First-principles data

Within PBEsol, a (101̄0)-oriented surface of FeCoSi [P6̄2m] (film thickness 10.1 Å) is found to have a surface energy of 2.83 J/m2.
A (110)-oriented surface of CsCl-type VRu (film thickness 8.4 Å) was studied in r²SCAN+SOC, where its surface energy equals 2.45 J/m2.
A (112̄0)-oriented surface of ordered MgSe₀.₅Te₀.₅ [R3̄m] (film thickness 12.1 Å) was studied in LDA (remark: doubtful: it includes the strain energy of another functional's geometry), where its surface energy equals 0.69 J/m2.
Within PBEsol, a (100)-oriented surface of InMnF₃ [Ama2] (film thickness 8.1 Å) (remark: not the ground state) is found to have a surface energy of 0.21 J/m2.
Within HSE06, a (110)-oriented surface of Hf₃MoRu₂ [P4/mmm] (film thickness 9.1 Å) (remark: doubtful: it includes the strain energy of another functional's geometry) is found to have a surface energy of 2.59 J/m2.
A (110)-oriented surface of W₂Mo₁₃ [P1̄] (film thickness 8.4 Å) was studied in HSE06 (remark: doubtful: it includes the strain energy of another functional's geometry), where its surface energy equals 3.67 J/m2.
Within LDA, the (101) surface of U2N2Te [I4/mmm] (11.0 Å film) is found to have a surface energy of 1.51 J/m2.
Within PBEsol, a (110)-oriented surface of Ba₂Pt₃ [Cmce] (film thickness 9.7 Å) is found to have a surface energy of 1.01 J/m2.
Within PBEsol, the (010) surface of Ba2Mg2Ga [C2/c] (11.1 Å film) is found to have a surface energy of 0.62 J/m2.
The (010) surface of SrAu2SnSe4 [I222] (19.7 Å film) was studied in SOGGA (remark: doubtful: it includes the strain energy of another functional's geometry), where its surface energy equals 0.37 J/m2.
A (110)-oriented surface of Ti₄Rh₅Al [P4/mmm] (film thickness 8.2 Å) was studied in r²SCAN, where its surface energy equals 2.10 J/m2.
A (010)-oriented surface of SrLa₅Au₆ [Cmmm] (film thickness 7.9 Å) was studied in MACE-MPA-0 (machine-learned potential), where its surface energy equals 0.69 J/m2.
A (001)-oriented surface of TaNi₄P₂ [P4₂/mnm] (film thickness 5.2 Å) was studied in r²SCAN+rVV10 (remark: doubtful: it includes the strain energy of another functional's geometry), where its surface energy equals 2.45 J/m2.
The (010) surface of In2MnNiO6 [P21/c] (10.6 Å film) was studied in r²SCAN+rVV10, where its surface energy equals 1.78 J/m2.
Within HSE06, the (10-11) surface of ScTi3In3 [P63/m] (7.8 Å film) (remark: doubtful: it includes the strain energy of another functional's geometry) is found to have a surface energy of 1.46 J/m2.
Within PET-OMat-S (machine-learned potential), a (100)-oriented surface of KMoPO₅Cl [P4/nmm] (film thickness 12.9 Å) is found to have a surface energy of 0.40 J/m2.
Within LDA, a (112̄0)-oriented surface of Sb₃Te₂ [R3̄m] (film thickness 10.5 Å) (remark: doubtful: it includes the strain energy of another functional's geometry) is found to have a surface energy of 0.54 J/m2.
Within HSE06, a (010)-oriented surface of ReFeP [Pnma] (film thickness 7.5 Å) (remark: doubtful: it includes the strain energy of another functional's geometry) is found to have a surface energy of 2.22 J/m2.
A (101̄0)-oriented surface of IrCo₄Pt [P3̄m1] (film thickness 6.8 Å) was studied in HSE06 (remark: doubtful: it includes the strain energy of another functional's geometry), where its surface energy equals 1.89 J/m2.
A (110)-oriented surface of MgSc₂Ir [P4/mmm] (film thickness 4.4 Å) was studied in HSE03 (remark: doubtful: it includes the strain energy of another functional's geometry), where its surface energy equals 1.16 J/m2.
Within HSE06, a (112̄0)-oriented surface of MgTi₄InN₂ [P6̄m2] (film thickness 6.1 Å) (remark: doubtful: it includes the strain energy of another functional's geometry) is found to have a surface energy of 1.90 J/m2.
The (010) surface of TlI3 [Pnma] (6.2 Å film) was studied in SevenNet-l3i5 (machine-learned potential), where its surface energy equals 0.02 J/m2.
Within PBEsol, a (110)-oriented surface of HfFeRhAl [F4̄3m] (film thickness 8.6 Å) is found to have a surface energy of 2.41 J/m2.
Within HSE06, a (112̄0)-oriented surface of CaLaPTe [R3m] (film thickness 6.5 Å) is found to have a surface energy of 0.97 J/m2.
The (010) surface of KTl2Br3 [Immm] (16.4 Å film) was studied in r²SCAN, where its surface energy equals 0.11 J/m2.
A (001)-oriented surface of Ti₅NbAl₆ [Immm] (film thickness 17.8 Å) was studied in PET-OMat-S (machine-learned potential), where its surface energy equals 1.57 J/m2.
A (100)-oriented surface of ε-HFeO₂ [Pmn2₁] (film thickness 8.3 Å) was studied in LDA (remark: doubtful: it includes the strain energy of another functional's geometry), where its surface energy equals 1.48 J/m2. As measured, HFeO2 (lepidocrocite (γ), Cmcm) has a mean surface energy of 0.62 J/m² (surface enthalpy, unhydrated surface).
Within PBEsol, a (100)-oriented surface of In₆PSb₅ [C2] (film thickness 6.8 Å) is found to have a surface energy of 0.48 J/m2.
A (100)-oriented surface of La₆ZnIn [I4/mmm] (film thickness 10.6 Å) was studied in PBEsol, where its surface energy equals 0.79 J/m2.
Within PBEsol, a (001)-oriented surface of Sc₃BiTe₂ [Immm] (film thickness 12.4 Å) is found to have a surface energy of 0.78 J/m2.
Within HSE06, a (101)-oriented surface of PdNi₂Al₃ [P4/mmm] (film thickness 8.3 Å) (remark: doubtful: it includes the strain energy of another functional's geometry) is found to have a surface energy of 2.12 J/m2.
A (101)-oriented surface of tetragonal scheelite bismuth orthovanadate [I4₁/a] (film thickness 4.7 Å) was studied in PBEsol+U (remark: doubtful: it includes the strain energy of another functional's geometry), where its surface energy equals 0.51 J/m2.